Mg3Br4Cl2 in No. 12 was studied in G0W0@r2SCAN, where its calculated smallest vertical QP gap minus fundamental QP gap (G₀W₀ without e–h interaction) equals 0.00 eV.
breathing pyrochlore LiInCr4O8 was studied in r2SCAN+U, where its average voltage for complete lithium deintercalation equals 4.68 V.
Nb2Br7F3 in No. 5 was studied in an optimally tuned hybrid (PBE-based), where its tuned amount of Fock exchange in the short range equals 40.3 % and its quadratic spread of the Wannier function used to tune the functional equals 1.78 Å².
Li2HgPd2O4 in C2/m was studied in r²SCAN, where its net magnetization equals 0.0 μ_B/atom.
Within r²SCAN, AlB2-type lutetium diboride is found to have a formation energy from the elements of -0.8 eV/atom.
Within r2SCAN+rVV10, Tl2PtO2 in No. 72 is found to have a volume of 20 Å³/atom.
In the lab, PbF2 (cubic, Fm-3m) shows a band gap of 5.0 eV. Within r2SCANh, plumbous fluoride (PbF2) in No. 194 is found to have a calculated band-gap energy of 5.3 eV.
Within r²SCAN, HgVO3 in C2/m is found to have a net magnetization of 0.0 μ_B/atom.
Within HSE, KSc(CO3)2 in No. 148 is found to have a formation energy from the elements of -2.2 eV/atom.
Li3Tl3Br10 in No. 2 was studied in HSE, where its calculated smallest valence-to-conduction band separation at the same k-point equals 2.60 eV.
Li2Pd(CO3)2 in No. 2 (no spin) was studied in r²SCAN, where its density equals 3.25 g/cm3 and its cohesive energy per atom equals 5.15 eV/atom.
LuFeAl2 in No. 63 was studied in r²SCAN, where its formation energy from the elements equals -0.3 eV/atom.
TbCrB4 in No. 65 was studied in GGA-PBE, where its formation energy from the elements equals -0.7 eV/atom.
Within r2SCAN+U, K2NaMnCl6 in No. 14 is found to have a max. atomic moment of 3.79 Bohr magnetons, a magnetization of 0.18 T and an energy by which FM order is favored over the best competing order of 2 meV per magnetic atom.
Within HSE06+D3, BaMgZnBi2 in No. 156 is found to have a volume of 31 Å³/atom.
Within r²SCAN, CuAuO2 in No. 14 is found to have a net magnetization of 0.0 μ_B/atom.
Within r²SCAN, Ce2UO6 in No. 164 is found to have a formation energy from the elements of -3.8 eV/atom.
manganese(II) antimonate (MnSb2O6) in No. 162 was studied in r2SCAN+rVV10, where its density equals 6.07 g/cm3, its formation energy with respect to competing phases equals 45 meV per atom and its cohesive energy per atom equals 4.62 eV/atom.
Cs2Zr2O5 in P-6m2 was studied in r²SCAN, where its density equals 4.71 g/cm3, its formation energy with respect to competing phases equals 70 meV per atom and its cohesive energy per atom equals 5.95 eV/atom.
Within r2SCAN with spin-orbit coupling, RbTlBr3 in No. 12 is found to have a spin splitting at the top of the valence band with the r2SCAN meta-GGA of 0.000 meV, an αR (VBM, r2SCAN) of 0.00 eV Å, a CBM spin splitting (r2SCAN) of 0.000 meV, an αR (CBM, r2SCAN) of 0.00 eV Å and a valley splitting at the valence band maximum (r2SCAN) of 0.000 meV.
TlCuZn2Te4 in No. 121 was studied in HSE, where its calculated smallest valence-to-conduction band separation at the same k-point equals 0.81 eV.
NiMn3Se4 in No. 31 was studied in r²SCAN, where its net magnetization equals 0.4 μ_B/atom.
Cs2Te5 in Cmcm was studied in HSEsol, where its calculated band-gap energy equals 0.9 eV.
Within r2SCAN+U, Sr2VO4 in No. 14 (remark: the magnetic order is undecided) is found to have a net magnetization of 0.0 μ_B/atom.